Cs₂BaCd₂Se₄ [C2/m, no. 12] (+3.6% axial strain in the [100] direction) was studied in r2SCAN, where its energy relative to the unstrained cell equals 5.402 meV/atom and its uniaxial stress, positive in tension equals 1.296 GPa.
OsGa3 [P42/mnm] (+2.4% biaxial strain in the (001) plane, other dimensions held) was studied in PBEsol, where its energy relative to the unstrained cell equals 19.72 meV/atom and its mean in-plane stress, positive in tension equals 7.029 GPa.
K₂NaIrH₆ [Fm3̄m, no. 225] (+0.8% (110) biaxial strain) was studied in PET-MAD-S 1.6 (machine-learned potential), where its energy relative to the unstrained cell equals 0.365 meV/atom and its mean in-plane stress, positive in tension equals 0.538 GPa.
La4Ti3O12 [R-3] (+2.4% biaxial strain in the (11-20) plane, other dimensions held) was studied in r2SCAN+rVV10+SOC, where its energy relative to the unstrained cell equals 15.84 meV/atom and its mean in-plane stress, positive in tension equals 8.127 GPa.
Within r2SCAN, NaLi₂AgI₄ [I4̄2m, no. 121] (-1.5% axial strain in the [110] direction) is found to have an energy relative to the unstrained cell of 0.276 meV/atom and a uniaxial stress, positive in tension of -0.167 GPa.
ordered MgS₀.₅Se₀.₅ [R3̄m, no. 166] ((0001)-plane biaxial strain: -3%, cell clamped out of plane) was studied in r2SCAN, where its energy relative to the unstrained cell equals 21.15 meV/atom and its mean in-plane stress, positive in tension equals -6.297 GPa.
Cu2SnS3 [Cc] (-1% uniaxial strain along [001]) was studied in PBEsol, where its energy relative to the unstrained cell equals 0.486 meV/atom and its uniaxial stress, positive in tension equals -0.792 GPa.
B1 lead selenide (under +6.75% shear between [110] and [001]) was studied in LDA, where its energy relative to the unstrained cell equals 6.215 meV/atom and its shear stress equals 1.130 GPa.
AlB₂P₂As [I4̄m2, no. 119] (+1% (001) biaxial strain) was studied in PBEsol, where its energy relative to the unstrained cell equals 2.165 meV/atom and its mean in-plane stress, positive in tension equals 2.321 GPa.
Within PET-MAD-S 1.6 (machine-learned potential), AlB2-type TaB2 [P6/mmm] (+2.4% biaxial strain in the (10-10) plane) is found to have an energy relative to the unstrained cell of 16.65 meV/atom and a mean in-plane stress, positive in tension of 11.89 GPa.
BeHg₂ZnTe₄ [R3m, no. 160] (+2.4% (101̄0) biaxial strain) was studied in MACE-MPA-0 (machine-learned potential), where its energy relative to the unstrained cell equals 7.622 meV/atom and its mean in-plane stress, positive in tension equals 1.588 GPa.
AlSiP [P3m1] (-4.5% biaxial strain in the (0001) plane, other dimensions held) was studied in r2SCAN, where its energy relative to the unstrained cell equals 65.37 meV/atom and its mean in-plane stress, positive in tension equals -12.41 GPa.
Sn2Ge3S2Se3 [R3m] (-0.75% uniaxial strain along [0001]) was studied in r2SCAN, where its energy relative to the unstrained cell equals 0.066 meV/atom and its uniaxial stress, positive in tension equals -0.098 GPa.
Within AM05, wurtzite AlAs [P63mc] (+2.4% uniaxial strain along [0001], other dimensions held) is found to have an energy relative to the unstrained cell of 5.725 meV/atom and a uniaxial stress, positive in tension of 3.315 GPa.
Within PBEsol, Sc₃GaAlN₅ [R3m, no. 160] (+1.5% axial strain in the [0001] direction) is found to have an energy relative to the unstrained cell of 2.356 meV/atom and a uniaxial stress, positive in tension of 3.944 GPa.
Within WC, In₄P₂AsSb [P3m1, no. 156] (-3% (0001) biaxial strain) is found to have an energy relative to the unstrained cell of 20.70 meV/atom and a mean in-plane stress, positive in tension of -3.800 GPa.
Within MACE-MPA-0 (machine-learned potential), RuAl₂ [I4/mmm, no. 139] (-1.5% axial strain in the [110] direction) is found to have an energy relative to the unstrained cell of 2.836 meV/atom and a uniaxial stress, positive in tension of -4.437 GPa.
Rh₃Zn₂Sb [P3̄m1, no. 164] (+3% axial strain in the [112̄0] direction) was studied in HSE06 (remark: doubtful), where its energy relative to the unstrained cell equals 8.599 meV/atom.
Pt2IBr3 [P1] (-1% biaxial strain in the (001) plane) was studied in PBEsol, where its energy relative to the unstrained cell equals 0.363 meV/atom and its mean in-plane stress, positive in tension equals -0.211 GPa.
AlN (aluminum nitride) [F4̄3m, no. 216] (under +2.25% shear between [110] and [001]) was studied in r2SCAN, where its energy relative to the unstrained cell equals 3.268 meV/atom and its shear stress equals 4.467 GPa.
ScGa₂AlN₄ [Amm2, no. 38] (+0.75% axial strain in the [100] direction) was studied in r2SCAN, where its energy relative to the unstrained cell equals 0.455 meV/atom and its uniaxial stress, positive in tension equals 1.828 GPa.
Within EAM (force field), tetragonal TaNi₃ ((100)-plane biaxial strain: +2.4%, cell clamped out of plane) is found to have an energy relative to the unstrained cell of 17.89 meV/atom and a mean in-plane stress, positive in tension of 9.303 GPa.
Bi₃AsSe₆ [R3m, no. 160] (-1% (0001) biaxial strain) was studied in LDA, where its energy relative to the unstrained cell equals 1.632 meV/atom and its mean in-plane stress, positive in tension equals -1.025 GPa.
4H-ZnS [P63mc] (+2.4% biaxial strain in the (0001) plane) was studied in Stillinger-Weber (force field), where its energy relative to the unstrained cell equals 6.558 meV/atom and its mean in-plane stress, positive in tension equals 2.312 GPa.
Within PBEsol, LaTe₂ (lanthanum ditelluride) [C2/m, no. 12] (-0.75% axial strain in the [100] direction) is found to have an energy relative to the unstrained cell of 0.075 meV/atom and a uniaxial stress, positive in tension of -0.088 GPa.
Ta2O5 [Cmmm] (+0.8% biaxial strain in the (010) plane) was studied in SevenNet-l3i5 (machine-learned potential), where its energy relative to the unstrained cell equals 2.676 meV/atom and its mean in-plane stress, positive in tension equals 3.740 GPa.
Cd₂Hg₃STe₄ [Cm, no. 8] (-2.4% axial strain in the [010] direction) was studied in LDA, where its energy relative to the unstrained cell equals 2.584 meV/atom and its uniaxial stress, positive in tension equals -1.087 GPa.
B₂S₃ (boron sulfide) [Cmc2₁, no. 36] (-0.5% axial strain in the [100] direction) was studied in PBEsol, where its energy relative to the unstrained cell equals 0.187 meV/atom and its uniaxial stress, positive in tension equals -0.864 GPa.
Sn2GeSi [R3m] (+3% biaxial strain in the (0001) plane, other dimensions held) was studied in PBEsol, where its energy relative to the unstrained cell equals 19.41 meV/atom and its mean in-plane stress, positive in tension equals 3.647 GPa.
Within OFR2, ordered W₀.₅Mo₀.₅Pt₂ [P4/mmm, no. 123] (+1.6% axial strain in the [001] direction) (remark: doubtful) is found to have an energy relative to the unstrained cell of 3.508 meV/atom.
Within r2SCAN, α-gallium(III) oxide [R3̄c, no. 167] (under uniaxial strain of +4.5% in the [11̄00] direction, other dimensions fixed) is found to have an energy relative to the unstrained cell of 22.64 meV/atom and a uniaxial stress, positive in tension of 15.80 GPa.
Within r2SCAN, SiN₂ [Pa3̄, no. 205] (-2% axial strain in the [111] direction) is found to have an energy relative to the unstrained cell of 8.232 meV/atom and a uniaxial stress, positive in tension of -18.22 GPa.